DFT results

clean m-HfO2(001), O atom (in C5HF6O2; bonded to C, and to 2 Hf of the surface) of reacted hexafluoroacetylacetone (enol) (split into C5HF6O2 (on Hf and O) and H (on O)), coverage 0.95 per nm²; HSE06 ΔSCF on r²SCAN+rVV10 geometries (remark: its lab check passed, but had no case like this; the surface is metastable, as it has a lower form; other products may be lower); O 1s core ionization energy (relative to the vacuum level of the surface with no adsorbate, calibrated using one experimental peak): 537.28 eV; O 1s core-level shift with respect to the substrate line: 1.23 eV